{"formula": "HfTi3Si4", "sg": "Pmmm", "xc": "PBEsol", "electronic density of states near the Fermi level (within about 0.2 eV) [states/eV per atom]": 0.512}
{"formula": "Hf3TiAlSi3", "sg": "Pm", "xc": "LDA", "cell volume per atom [Å³ per atom]": 16}